Relaxed structures from a DFT study of interstitial B at the C core of the basal 30° Shockley partial in SiC (P63mc)

They can include metastable forms and reference structures, such as a clean host or a free molecule. Learned potentials proposed many of the starting structures, and made any amorphous part.

The defect in the dipole's cell (BC448Si448, charge -1), relaxed in r2SCAN:
897
Lattice="19.1785 -20.1684 -0.681 18.2296 20.1684 0.7312 0 0 12.3107" pbc="T T T"
Si 20.82 -2.2 0.135
C 15.401 -0.334 0.089
C 17.264 -17.957 0.188
Si 20.832 -17.333 0.188
C 20.882 -15.442 0.244
C 20.899 -5.354 0.243
Si 19.107 -4.729 0.231
C 19.056 -2.835 0.161
C 24.434 -2.801 0.186
Si 15.49 -2.221 0.198
Si 26.21 -2.138 0.197
Si 11.941 0.259 0.182
C 15.549 -15.435 0.284
Si 19.111 -14.809 0.257
C 19.138 -12.913 0.289
C 24.498 -12.925 0.308
Si 15.583 -12.288 0.324
Si 20.924 -12.29 0.289
C 15.592 -10.404 0.324
C 20.931 -10.397 0.301
Si 17.369 -9.772 0.302
Si 22.714 -9.763 0.322
C 17.363 -7.879 0.285
C 22.707 -7.861 0.316
Si 15.583 -7.26 0.301
Si 20.92 -7.244 0.284
C 15.564 -5.376 0.275
Si 13.782 -4.755 0.316
Si 24.475 -4.698 0.278
C 13.741 -2.864 0.28
C 13.804 -12.903 0.364
C 10.257 -10.389 0.429
C 26.288 -10.407 0.38
Si 12.037 -9.772 0.377
Si 28.072 -9.775 0.446
C 12.034 -7.891 0.36
Si 10.256 -7.276 0.42
Si 26.286 -7.215 0.39
C 10.255 -5.404 0.431
C 26.282 -5.301 0.358
C 10.286 -0.529 0.384
C 28.067 -7.859 0.475
Si 8.482 -4.775 0.506
Si 29.895 -4.702 0.542
Si 10.269 -2.339 0.454
C 31.672 -5.353 0.595
C 8.489 -2.9 0.558
C 29.939 -2.803 0.602
Si 5.006 -2.215 0.645
C 3.223 -2.842 0.661
Si 31.752 -2.193 0.688
C 5.087 -0.322 0.731
Si 8.666 0.282 0.741
C 31.877 -0.298 0.834
Si 3.332 0.315 0.763
Si 35.418 0.321 0.833
Si 30.141 0.343 0.909
C 3.419 2.204 0.863
Si 7.05 2.798 0.924
C 8.813 2.129 1.015
C 30.2 2.242 1.024
Si 33.736 2.845 0.959
C 7.083 4.69 0.986
Si 5.304 5.339 0.954
Si 7.115 7.851 1.031
Si 28.479 2.972 1.142
Si 10.682 5.257 1.084
Si 32.015 5.375 1.069
C 10.689 7.197 1.116
C 28.49 4.828 1.163
Si 26.71 5.422 1.241
C 26.708 7.299 1.233
Si 12.467 7.842 1.203
Si 28.487 7.907 1.173
C 12.464 9.749 1.214
Si 24.927 10.403 1.229
C 24.93 12.284 1.224
Si 12.472 12.919 1.246
C 25 2.252 1.316
C 12.502 4.684 1.263
C 23.184 4.753 1.323
Si 16.078 5.346 1.329
Si 21.405 5.373 1.344
C 16.054 7.244 1.284
C 21.385 7.265 1.31
Si 17.827 7.874 1.305
Si 23.154 7.898 1.285
C 17.819 9.764 1.292
C 23.151 9.778 1.267
Si 14.246 10.385 1.26
Si 19.596 10.399 1.292
C 14.253 12.288 1.281
C 19.603 12.292 1.299
Si 17.827 12.914 1.307
Si 23.16 12.912 1.269
C 17.852 14.804 1.337
C 23.176 14.794 1.299
Si 16.08 15.437 1.337
Si 21.412 15.434 1.335
Si 25.075 0.352 1.437
C 14.366 2.183 1.439
C 19.713 2.215 1.43
Si 12.543 2.79 1.367
Si 17.923 2.835 1.43
Si 23.225 2.865 1.373
C 17.869 4.725 1.361
C 16.13 17.333 1.397
Si 17.921 17.964 1.413
C 23.346 -0.298 1.527
Si 19.812 0.32 1.536
C 17.997 19.859 1.489
C 18.067 -0.322 1.578
Si 14.506 0.292 1.631
C 19.924 -17.959 1.713
Si 18.162 -17.329 1.734
C 16.399 -2.849 1.736
C 21.734 -2.823 1.697
Si 18.154 -2.211 1.689
Si 23.503 -2.182 1.69
C 18.21 -15.439 1.79
Si 16.444 -14.805 1.822
Si 21.79 -14.814 1.792
C 21.815 -12.914 1.825
Si 18.25 -12.29 1.833
Si 23.606 -12.295 1.845
C 18.259 -10.402 1.839
Si 20.039 -9.768 1.837
C 14.701 -7.887 1.85
C 20.032 -7.872 1.824
Si 18.25 -7.253 1.817
C 18.229 -5.366 1.783
C 23.584 -5.335 1.819
Si 16.444 -4.741 1.796
Si 21.785 -4.719 1.776
C 27.207 -2.722 1.816
Si 12.856 -2.256 1.837
C 12.768 -0.378 1.759
C 16.469 -12.913 1.854
Si 12.923 -12.275 1.914
C 12.928 -10.398 1.907
C 23.609 -10.396 1.866
Si 14.705 -9.774 1.868
Si 25.395 -9.764 1.909
C 25.388 -7.85 1.918
Si 12.921 -7.274 1.888
Si 23.599 -7.232 1.86
C 12.911 -5.397 1.876
Si 27.192 -4.657 1.903
Si 9.365 -9.772 1.976
C 9.364 -7.897 1.964
Si 7.59 -7.274 2.025
Si 28.966 -7.228 2.031
C 7.597 -5.401 2.05
C 28.976 -5.32 2.049
Si 11.133 -4.785 1.97
C 11.111 -2.903 2.008
Si 5.836 -4.748 2.107
Si 7.65 -2.252 2.134
Si 29.052 -2.161 2.143
Si 32.58 -4.725 2.158
C 5.866 -2.86 2.166
C 32.63 -2.827 2.225
Si 2.347 -2.207 2.21
C 7.745 -0.369 2.248
Si 34.429 -2.202 2.263
C 2.417 -0.313 2.281
Si 0.664 0.319 2.308
Si 5.993 0.294 2.29
Si 27.636 0.55 2.347
C 34.516 -0.307 2.361
Si 32.759 0.329 2.399
C 6.107 2.181 2.432
Si 4.336 2.823 2.42
C 29.274 -0.294 2.454
C 32.841 2.219 2.493
C 4.387 4.717 2.479
Si 8.002 5.302 2.546
Si 9.771 2.73 2.595
Si 31.09 2.861 2.565
C 9.792 4.644 2.618
C 31.123 4.75 2.614
C 8.007 7.218 2.579
Si 9.795 7.838 2.642
C 27.62 2.369 2.705
Si 29.369 5.419 2.694
C 29.376 7.296 2.704
C 9.787 9.751 2.675
Si 11.568 10.387 2.742
Si 25.853 2.918 2.825
C 25.828 4.791 2.799
Si 13.393 5.327 2.798
Si 24.055 5.398 2.846
C 13.377 7.23 2.76
C 24.044 7.282 2.822
Si 15.153 7.863 2.81
Si 20.494 7.884 2.847
Si 25.817 7.905 2.778
C 15.145 9.758 2.806
C 20.487 9.771 2.83
C 25.816 9.778 2.76
Si 16.925 10.393 2.828
Si 22.262 10.404 2.81
C 11.569 12.298 2.77
C 16.932 12.29 2.841
C 22.268 12.291 2.811
Si 15.152 12.913 2.829
Si 20.496 12.916 2.838
C 11.611 2.13 2.896
C 22.361 2.23 2.931
C 15.196 4.714 2.871
C 20.53 4.736 2.895
Si 18.747 5.36 2.892
C 18.723 7.255 2.851
C 15.177 14.806 2.86
C 20.516 14.802 2.868
Si 18.749 15.436 2.885
C 18.793 17.33 2.941
C 26.057 -0.247 2.991
Si 22.45 0.335 3.048
C 17.053 2.206 2.983
Si 15.251 2.824 2.958
Si 20.581 2.847 2.955
C 20.706 -0.312 3.095
Si 17.174 0.311 3.103
C 19.056 -2.835 3.242
Si 20.819 -2.199 3.215
C 15.443 -0.339 3.156
C 17.263 -17.957 3.263
Si 20.827 -17.331 3.264
C 20.881 -15.44 3.321
Si 19.109 -14.808 3.334
C 20.899 -5.354 3.322
Si 19.108 -4.73 3.31
C 24.45 -2.788 3.262
Si 15.51 -2.226 3.272
Si 26.238 -2.119 3.281
Si 11.803 0.248 3.294
C 15.549 -15.434 3.361
C 13.804 -12.904 3.442
C 19.138 -12.913 3.367
C 24.498 -12.924 3.387
Si 15.584 -12.289 3.401
Si 20.924 -12.29 3.366
C 15.593 -10.406 3.401
C 20.931 -10.398 3.378
Si 17.37 -9.773 3.379
Si 22.715 -9.765 3.399
C 12.035 -7.898 3.438
C 17.366 -7.882 3.362
C 22.707 -7.863 3.394
Si 15.588 -7.265 3.379
Si 20.92 -7.245 3.362
C 15.574 -5.382 3.352
C 26.284 -5.301 3.434
Si 13.794 -4.767 3.394
Si 24.481 -4.691 3.355
C 13.769 -2.882 3.353
C 10.256 -10.39 3.507
C 26.287 -10.405 3.458
Si 12.037 -9.776 3.454
Si 28.071 -9.773 3.523
Si 10.252 -7.295 3.494
Si 26.286 -7.214 3.467
C 10.248 -5.433 3.506
C 28.067 -7.857 3.551
Si 8.479 -4.794 3.588
Si 29.893 -4.703 3.624
Si 10.239 -2.331 3.608
C 31.672 -5.353 3.673
C 8.477 -2.923 3.65
C 3.212 -2.845 3.736
C 29.935 -2.805 3.692
Si 4.99 -2.219 3.719
Si 31.747 -2.189 3.773
C 5.051 -0.326 3.795
Si 3.31 0.314 3.831
Si 8.582 0.259 3.842
C 31.858 -0.294 3.931
Si 35.418 0.321 3.91
C 3.413 2.204 3.938
Si 30.101 0.351 4.004
Si 7.03 2.8 4.006
Si 33.735 2.846 4.035
Si 5.298 5.341 4.035
C 10.218 -0.514 4.149
C 8.809 2.135 4.07
C 30.203 2.24 4.108
C 7.078 4.694 4.066
Si 32.016 5.375 4.146
Si 7.112 7.856 4.111
Si 28.474 2.928 4.229
C 28.485 4.803 4.245
Si 10.699 5.293 4.183
C 10.692 7.211 4.195
C 12.505 4.687 4.329
Si 26.712 5.416 4.32
C 26.709 7.295 4.311
Si 12.473 7.849 4.28
Si 28.486 7.907 4.251
C 12.465 9.752 4.292
C 23.15 9.777 4.344
Si 14.248 10.387 4.338
Si 24.927 10.401 4.306
C 24.929 12.281 4.302
Si 12.472 12.919 4.324
Si 23.158 12.91 4.346
C 25 2.261 4.39
Si 12.537 2.792 4.423
Si 23.226 2.866 4.448
C 17.869 4.726 4.44
C 23.184 4.754 4.401
Si 16.078 5.348 4.407
Si 21.405 5.373 4.421
C 16.054 7.245 4.362
C 21.385 7.265 4.388
Si 17.828 7.875 4.383
Si 23.154 7.897 4.363
C 17.819 9.765 4.37
Si 19.597 10.399 4.37
C 14.253 12.289 4.358
C 19.603 12.292 4.377
Si 17.827 12.914 4.385
C 17.851 14.804 4.415
C 23.172 14.791 4.374
Si 16.08 15.436 4.414
Si 21.408 15.432 4.411
Si 25.115 0.369 4.498
C 14.365 2.189 4.499
C 19.713 2.215 4.511
Si 17.923 2.836 4.511
C 16.129 17.332 4.474
Si 17.919 17.963 4.49
C 23.367 -0.289 4.589
Si 19.81 0.32 4.62
C 17.995 19.858 4.565
C 18.063 -0.321 4.665
Si 14.547 0.295 4.668
C 19.919 -17.959 4.789
Si 18.159 -17.329 4.811
C 16.4 -2.847 4.82
C 21.738 -2.82 4.773
Si 18.155 -2.21 4.771
Si 23.508 -2.174 4.763
C 12.855 -0.371 4.754
C 18.209 -15.439 4.868
Si 16.442 -14.805 4.9
Si 21.785 -14.811 4.87
C 16.468 -12.912 4.932
C 21.814 -12.913 4.903
Si 18.25 -12.29 4.911
Si 23.606 -12.295 4.924
C 18.259 -10.402 4.917
C 23.609 -10.396 4.944
Si 14.708 -9.778 4.946
Si 20.039 -9.768 4.915
C 14.708 -7.896 4.927
C 20.032 -7.872 4.903
Si 18.25 -7.254 4.896
Si 23.6 -7.231 4.936
C 18.229 -5.366 4.862
C 23.585 -5.335 4.894
Si 16.445 -4.74 4.876
Si 21.787 -4.717 4.853
C 27.198 -2.732 4.897
Si 12.882 -2.265 4.889
Si 12.923 -12.275 4.992
C 12.929 -10.398 4.986
Si 25.395 -9.762 4.988
C 9.363 -7.898 5.046
C 25.389 -7.848 4.995
Si 12.932 -7.29 4.965
C 12.932 -5.425 4.951
Si 11.157 -4.843 5.026
Si 27.189 -4.66 4.981
C 11.174 -3.015 5.033
Si 9.365 -9.773 5.056
Si 7.588 -7.278 5.104
Si 28.965 -7.229 5.11
C 7.589 -5.407 5.128
C 28.974 -5.324 5.128
Si 5.828 -4.755 5.183
Si 32.582 -4.726 5.235
C 5.839 -2.87 5.24
Si 7.601 -2.251 5.198
Si 29.022 -2.15 5.222
C 32.635 -2.829 5.301
Si 2.344 -2.208 5.289
Si 34.432 -2.202 5.34
C 7.602 -0.361 5.289
C 2.412 -0.313 5.361
C 34.524 -0.307 5.437
Si 0.659 0.319 5.386
Si 5.914 0.302 5.358
C 29.161 -0.263 5.515
Si 32.772 0.33 5.469
C 6.088 2.187 5.507
Si 4.322 2.831 5.497
C 32.845 2.22 5.571
Si 31.094 2.863 5.639
C 4.381 4.721 5.558
Si 8.001 5.306 5.627
Si 9.794 2.736 5.664
C 9.796 4.652 5.691
C 31.124 4.752 5.691
C 8.007 7.221 5.657
Si 9.794 7.846 5.724
C 27.591 2.373 5.778
Si 29.37 5.421 5.764
C 13.376 7.23 5.836
C 29.376 7.297 5.779
C 9.787 9.755 5.753
C 25.815 9.778 5.838
Si 11.569 10.389 5.821
C 11.57 12.298 5.848
C 10.242 -0.519 5.904
Si 25.838 2.929 5.9
C 15.193 4.713 5.949
C 25.822 4.798 5.878
Si 13.394 5.326 5.878
Si 24.051 5.401 5.924
C 18.723 7.255 5.929
C 24.042 7.284 5.9
Si 15.154 7.863 5.888
Si 20.494 7.884 5.925
Si 25.817 7.905 5.855
C 15.144 9.758 5.884
C 20.487 9.77 5.908
Si 16.925 10.392 5.906
Si 22.262 10.403 5.888
C 16.932 12.29 5.919
C 22.268 12.291 5.889
Si 15.152 12.913 5.907
Si 20.495 12.915 5.916
C 15.178 14.805 5.938
C 20.515 14.801 5.946
C 25.949 -0.285 6.047
C 11.639 2.155 5.955
C 22.365 2.23 6.009
Si 15.239 2.823 6.033
Si 20.583 2.847 6.033
C 20.531 4.736 5.973
Si 18.748 5.361 5.97
Si 18.748 15.435 5.963
C 18.79 17.329 6.02
Si 22.463 0.335 6.117
Si 27.59 0.554 6.141
C 17.043 2.206 6.06
C 15.415 -0.332 6.243
C 20.716 -0.312 6.172
Si 11.873 0.267 6.194
Si 17.158 0.311 6.189
C 17.263 -17.957 6.343
Si 20.82 -17.33 6.34
C 19.059 -2.835 6.321
C 24.434 -2.801 6.342
Si 20.823 -2.2 6.293
C 15.548 -15.434 6.439
C 20.878 -15.439 6.398
Si 19.108 -14.807 6.411
C 19.137 -12.912 6.444
Si 20.923 -12.289 6.444
C 17.364 -7.88 6.441
Si 20.921 -7.245 6.439
C 15.568 -5.378 6.431
C 20.9 -5.354 6.4
Si 19.109 -4.729 6.389
Si 24.475 -4.698 6.434
C 13.755 -2.867 6.435
Si 15.501 -2.22 6.353
Si 26.21 -2.138 6.352
C 13.804 -12.904 6.521
C 24.499 -12.925 6.465
Si 15.583 -12.288 6.48
C 15.593 -10.405 6.482
C 20.931 -10.397 6.456
C 26.287 -10.404 6.536
Si 12.037 -9.775 6.534
Si 17.37 -9.772 6.458
Si 22.715 -9.763 6.476
C 12.034 -7.895 6.516
C 22.707 -7.861 6.472
Si 15.585 -7.262 6.457
Si 26.286 -7.214 6.546
C 26.282 -5.301 6.513
Si 13.787 -4.758 6.471
Si 10.254 -2.321 6.497
C 10.257 -10.391 6.586
Si 28.071 -9.772 6.604
C 28.067 -7.857 6.63
Si 10.253 -7.287 6.576
C 10.25 -5.42 6.581
Si 8.48 -4.784 6.653
Si 29.895 -4.701 6.697
C 8.485 -2.908 6.69
Si 8.648 0.247 6.731
C 31.673 -5.352 6.75
C 3.209 -2.847 6.816
C 29.939 -2.803 6.758
Si 4.985 -2.221 6.798
Si 31.753 -2.193 6.843
C 5.033 -0.329 6.88
Si 3.299 0.315 6.917
C 31.878 -0.298 6.99
Si 35.416 0.321 6.991
C 3.401 2.205 7.011
Si 30.142 0.343 7.065
C 8.834 2.111 7.11
Si 7.035 2.786 7.076
Si 33.735 2.845 7.115
C 7.083 4.685 7.141
Si 5.299 5.337 7.113
C 30.201 2.242 7.18
Si 32.015 5.375 7.225
Si 7.112 7.858 7.191
Si 28.48 2.971 7.297
C 28.49 4.827 7.319
Si 10.698 5.301 7.268
C 10.691 7.216 7.271
Si 28.487 7.905 7.33
C 12.501 4.691 7.409
Si 26.71 5.421 7.397
C 16.054 7.245 7.439
C 26.708 7.298 7.389
Si 12.473 7.85 7.359
Si 23.154 7.898 7.441
C 12.466 9.753 7.37
C 17.819 9.765 7.448
C 23.15 9.777 7.423
Si 14.248 10.387 7.416
Si 19.596 10.399 7.448
Si 24.927 10.401 7.385
C 14.253 12.289 7.436
C 24.929 12.281 7.382
Si 12.472 12.92 7.402
Si 23.158 12.909 7.426
C 25.001 2.252 7.472
Si 12.524 2.798 7.511
Si 23.226 2.865 7.529
C 17.868 4.726 7.516
C 23.184 4.753 7.479
Si 16.077 5.347 7.486
Si 21.405 5.373 7.5
C 21.385 7.265 7.466
Si 17.827 7.875 7.461
C 19.603 12.292 7.455
Si 17.827 12.914 7.463
C 17.851 14.804 7.494
C 23.171 14.79 7.455
Si 16.08 15.437 7.493
Si 21.407 15.431 7.49
Si 25.076 0.352 7.593
C 14.346 2.192 7.579
C 19.711 2.215 7.586
Si 17.921 2.836 7.586
C 16.129 17.333 7.553
Si 17.919 17.963 7.57
C 17.995 19.859 7.648
C 18.063 -0.322 7.738
C 23.347 -0.298 7.684
Si 14.47 0.3 7.746
Si 19.81 0.32 7.695
Si 18.153 -2.21 7.847
Si 23.504 -2.182 7.847
C 12.703 -0.346 7.818
C 19.922 -17.958 7.869
Si 18.161 -17.328 7.89
C 18.21 -15.439 7.946
Si 21.785 -14.812 7.946
C 18.228 -5.365 7.939
Si 21.785 -4.719 7.932
C 16.397 -2.846 7.895
C 21.735 -2.823 7.854
Si 16.443 -14.805 7.978
C 16.468 -12.912 8.01
C 21.814 -12.913 7.98
Si 18.25 -12.289 7.989
Si 23.604 -12.292 8.001
C 18.259 -10.401 7.995
C 23.608 -10.394 8.02
Si 14.703 -9.771 8.024
Si 20.039 -9.768 7.993
C 14.697 -7.882 8.004
C 20.032 -7.871 7.98
Si 12.916 -7.266 8.041
Si 18.249 -7.252 7.973
Si 23.599 -7.232 8.015
C 12.901 -5.384 8.026
C 23.584 -5.335 7.975
Si 16.443 -4.738 7.953
C 27.208 -2.722 7.971
Si 12.836 -2.232 7.959
Si 12.923 -12.274 8.071
C 12.927 -10.397 8.064
Si 9.365 -9.77 8.134
Si 25.395 -9.763 8.067
C 9.363 -7.895 8.124
C 25.389 -7.849 8.074
Si 11.122 -4.759 8.097
Si 27.192 -4.657 8.058
C 11.085 -2.855 8.093
Si 7.59 -7.271 8.181
Si 28.966 -7.228 8.188
C 7.597 -5.396 8.204
C 28.976 -5.32 8.205
Si 5.834 -4.749 8.259
Si 32.58 -4.725 8.314
C 5.861 -2.862 8.312
Si 7.642 -2.255 8.258
Si 29.052 -2.161 8.298
C 7.72 -0.372 8.282
C 32.63 -2.827 8.381
Si 2.347 -2.208 8.369
Si 34.429 -2.202 8.42
C 2.415 -0.313 8.447
Si 5.968 0.294 8.398
C 34.517 -0.307 8.518
Si 0.663 0.319 8.469
Si 27.637 0.55 8.503
C 29.274 -0.294 8.609
Si 32.76 0.328 8.556
C 6.076 2.18 8.564
C 32.842 2.219 8.649
Si 4.317 2.825 8.565
C 4.381 4.719 8.634
Si 9.757 2.751 8.73
Si 31.09 2.861 8.721
Si 7.997 5.308 8.707
C 8.006 7.223 8.733
C 9.791 4.66 8.762
C 31.123 4.75 8.77
Si 9.795 7.841 8.806
C 9.787 9.753 8.832
C 27.621 2.369 8.86
Si 29.369 5.419 8.85
C 13.376 7.229 8.915
C 29.376 7.296 8.86
Si 25.818 7.906 8.934
C 25.816 9.779 8.916
Si 11.569 10.387 8.9
C 11.57 12.298 8.926
Si 25.853 2.918 8.981
C 15.193 4.712 9.025
C 25.828 4.792 8.955
Si 13.391 5.324 8.96
Si 18.746 5.36 9.048
Si 24.055 5.398 9.002
C 18.722 7.255 9.007
C 24.044 7.283 8.978
Si 15.152 7.862 8.967
Si 20.493 7.884 9.003
C 15.144 9.757 8.961
C 20.486 9.771 8.986
Si 16.924 10.392 8.984
Si 22.262 10.404 8.966
C 16.932 12.29 8.997
C 22.268 12.291 8.968
Si 15.152 12.913 8.985
Si 20.495 12.915 8.995
C 15.177 14.806 9.016
C 20.516 14.801 9.026
Si 18.749 15.436 9.042
C 26.057 -0.247 9.146
C 11.61 2.168 9.051
C 17.042 2.205 9.134
C 22.36 2.23 9.087
Si 15.24 2.821 9.11
Si 20.579 2.847 9.11
C 20.53 4.736 9.051
C 18.793 17.33 9.099
Si 22.449 0.335 9.204
C 15.397 -0.334 9.297
C 20.704 -0.312 9.251
Si 17.146 0.31 9.252
C 17.264 -17.957 9.421
Si 20.83 -17.332 9.42
C 19.054 -2.835 9.399
C 24.451 -2.788 9.418
Si 15.488 -2.221 9.421
Si 20.818 -2.2 9.372
Si 26.238 -2.119 9.436
Si 11.808 0.293 9.352
C 15.549 -15.434 9.516
C 20.881 -15.441 9.476
Si 19.11 -14.809 9.489
C 19.138 -12.913 9.522
C 24.492 -12.916 9.542
Si 20.924 -12.289 9.522
C 20.931 -10.397 9.534
Si 17.369 -9.771 9.535
C 17.362 -7.878 9.518
C 22.706 -7.862 9.55
Si 15.582 -7.258 9.534
Si 20.92 -7.245 9.518
C 15.562 -5.374 9.506
C 20.898 -5.354 9.478
Si 13.78 -4.75 9.544
Si 19.107 -4.729 9.466
Si 24.481 -4.691 9.511
C 13.738 -2.862 9.496
C 13.805 -12.903 9.598
Si 15.584 -12.287 9.557
C 15.592 -10.402 9.557
C 26.287 -10.406 9.614
Si 12.036 -9.77 9.61
Si 22.714 -9.764 9.554
C 12.033 -7.888 9.592
Si 10.254 -7.274 9.647
Si 26.287 -7.215 9.622
C 26.284 -5.301 9.589
C 10.257 -10.387 9.663
Si 28.071 -9.774 9.681
C 28.067 -7.858 9.707
C 10.251 -5.401 9.652
Si 8.48 -4.771 9.738
Si 10.233 -2.277 9.701
C 31.672 -5.353 9.829
Si 29.893 -4.703 9.78
C 8.477 -2.894 9.787
C 29.935 -2.805 9.848
Si 8.532 0.33 9.829
C 3.222 -2.842 9.892
Si 5.006 -2.217 9.875
Si 31.747 -2.189 9.928
C 10.202 -0.429 9.862
C 5.089 -0.323 9.948
Si 3.332 0.314 9.989
C 31.858 -0.294 10.087
Si 35.42 0.321 10.068
C 3.416 2.204 10.093
C 8.704 2.193 10.1
Si 6.989 2.836 10.127
Si 30.101 0.351 10.16
Si 33.736 2.846 10.192
C 7.061 4.716 10.218
Si 5.292 5.353 10.192
C 30.203 2.24 10.264
Si 32.016 5.375 10.302
C 10.691 7.203 10.349
Si 7.112 7.852 10.272
Si 28.474 2.928 10.384
C 28.485 4.803 10.401
Si 10.685 5.267 10.366
Si 12.468 7.843 10.437
Si 28.487 7.909 10.407
C 12.465 9.749 10.447
C 25 2.261 10.545
C 12.506 4.685 10.492
Si 26.712 5.416 10.475
C 16.053 7.243 10.518
C 21.385 7.265 10.543
C 26.709 7.296 10.466
Si 17.827 7.874 10.538
Si 23.154 7.898 10.518
C 17.818 9.764 10.526
C 23.151 9.778 10.5
Si 14.247 10.385 10.494
Si 19.596 10.398 10.526
Si 24.927 10.404 10.462
C 14.253 12.289 10.514
C 19.603 12.292 10.533
C 24.93 12.285 10.458
Si 12.471 12.919 10.48
Si 17.827 12.914 10.541
Si 23.16 12.913 10.503
C 23.176 14.794 10.532
Si 12.539 2.794 10.603
Si 23.226 2.866 10.603
C 17.867 4.724 10.594
C 23.184 4.754 10.556
Si 16.075 5.344 10.564
Si 21.405 5.373 10.577
C 17.852 14.804 10.572
Si 16.081 15.436 10.57
Si 21.412 15.434 10.568
C 16.131 17.332 10.63
Si 17.921 17.964 10.648
C 23.366 -0.289 10.743
Si 25.115 0.369 10.653
C 14.364 2.187 10.653
C 19.708 2.214 10.664
Si 17.917 2.834 10.664
C 17.998 19.859 10.726
C 18.047 -0.322 10.813
Si 14.507 0.293 10.828
Si 19.8 0.319 10.772
C 19.927 -17.96 10.947
C 21.738 -2.821 10.927
Si 18.144 -2.21 10.923
Si 23.508 -2.175 10.918
C 12.792 -0.361 10.913
Si 18.163 -17.33 10.968
C 18.211 -15.44 11.024
Si 21.786 -14.812 11.026
C 18.224 -5.364 11.016
C 23.585 -5.335 11.049
Si 16.437 -4.737 11.03
Si 21.787 -4.717 11.008
C 16.385 -2.843 10.971
Si 12.854 -2.243 11.043
Si 16.444 -14.805 11.056
C 16.468 -12.912 11.087
C 21.813 -12.913 11.059
Si 12.923 -12.272 11.147
Si 18.25 -12.289 11.066
Si 23.604 -12.293 11.08
C 12.928 -10.395 11.141
C 18.259 -10.401 11.072
C 23.608 -10.394 11.1
Si 14.705 -9.773 11.101
Si 20.038 -9.768 11.07
Si 25.395 -9.764 11.144
C 14.702 -7.888 11.082
C 20.03 -7.871 11.058
Si 12.924 -7.273 11.12
Si 18.247 -7.252 11.051
Si 23.6 -7.232 11.091
C 12.917 -5.401 11.104
Si 27.19 -4.66 11.137
C 27.199 -2.733 11.052
Si 9.367 -9.765 11.211
C 9.367 -7.886 11.199
C 25.389 -7.849 11.151
Si 11.142 -4.794 11.18
C 11.131 -2.94 11.191
Si 7.591 -7.269 11.258
Si 28.965 -7.23 11.265
C 7.598 -5.395 11.283
C 28.974 -5.324 11.284
Si 5.837 -4.746 11.34
B 10.006 0.113 11.334
Si 32.582 -4.726 11.39
C 5.862 -2.859 11.397
Si 2.355 -2.207 11.445
Si 7.636 -2.231 11.357
Si 29.022 -2.15 11.377
C 7.706 -0.34 11.442
C 32.635 -2.83 11.457
Si 34.432 -2.202 11.496
C 2.433 -0.312 11.519
Si 0.672 0.318 11.544
Si 5.98 0.313 11.512
C 34.524 -0.307 11.592
Si 32.772 0.33 11.624
C 29.16 -0.263 11.67
C 6.098 2.198 11.657
C 32.845 2.22 11.726
Si 9.775 2.389 11.741
Si 4.331 2.831 11.653
C 4.381 4.723 11.713
Si 31.094 2.863 11.795
C 9.795 4.588 11.838
C 31.125 4.752 11.846
Si 8.027 5.277 11.779
C 8.009 7.212 11.811
C 27.591 2.373 11.933
Si 29.371 5.422 11.919
C 29.377 7.298 11.934
Si 9.793 7.834 11.879
C 9.787 9.75 11.909
C 25.822 4.798 12.034
Si 13.39 5.319 12.038
C 13.376 7.226 11.993
Si 15.151 7.861 12.044
Si 25.818 7.907 12.01
C 15.144 9.756 12.039
C 25.817 9.782 11.993
Si 11.568 10.385 11.976
Si 22.263 10.404 12.043
C 11.569 12.297 12.004
C 22.269 12.293 12.045
C 11.702 2.13 12.148
Si 25.838 2.929 12.055
C 15.193 4.709 12.107
C 20.531 4.736 12.127
Si 18.747 5.359 12.124
Si 24.052 5.402 12.079
C 18.723 7.254 12.084
C 24.043 7.286 12.055
Si 20.494 7.884 12.08
C 20.487 9.771 12.063
Si 16.924 10.392 12.062
C 16.931 12.289 12.075
Si 15.152 12.912 12.062
Si 20.496 12.917 12.072
C 15.178 14.805 12.093
C 20.518 14.803 12.102
Si 18.75 15.437 12.119
C 25.949 -0.286 12.202
C 17.043 2.204 12.216
C 22.364 2.23 12.164
Si 15.239 2.817 12.192
Si 20.581 2.847 12.187
C 18.797 17.331 12.176
C 20.712 -0.312 12.323
Si 17.149 0.31 12.342
Si 22.46 0.335 12.27
Si 27.59 0.554 12.296
